First-principles data

GLLB-SC gives GaP (r²SCAN-relaxed geometry) a calculated E_gap of 2.53 eV. Experiment gives GaP (F-43m) a band gap of 2.26 eV (zinc blende, indirect). TASK gives Ga2Sn2S5 (Pna21, orthorhombic) (r²SCAN-relaxed geometry) a calculated E_gap of 2.67 eV. Experiment gives Ga2Sn2S5 (orthorhombic) a band gap of 2.14 eV. an optimally tuned hybrid with spin-orbit coupling predicts that KSb (P21/c) (on the r2SCAN+rVV10 structure) has a calculated E_gap of 1.42 eV. When it is measured, the band gap is 0.9 eV. CAM-B3LYP predicts that LiH (Fm-3m) (on the r2SCAN structure) has a calculated E_gap of 7.28 eV.